## HfZrSn2S8 in C2/m, no. 12, Cl incorporated on the S sublattice (next to 1 Hf, 1 Sn and 1 Zr), 1 out of 32
HSE06 results
calculated width of the largest electronic gap close to E_F: 1.234 eV
calculated energy gap between occupied and unoccupied states: 0.000 eV

## Na2SrSnCl6 in R3
r²SCAN+rVV10 results
calculated width of the largest electronic gap close to E_F: 3.970 eV
calculated energy gap between occupied and unoccupied states: 3.970 eV